Simulation summary

VMoSb4 (Cm), Re_Mo, 1/6 substitution / optB86b-vdW / density of states within about 0.4 eV of the Fermi energy 0.566 states/eV per atom
CrB2 (P6_3/mmc) / HSE12 / density of states within about 0.4 eV of the Fermi energy 0.184 states/eV per atom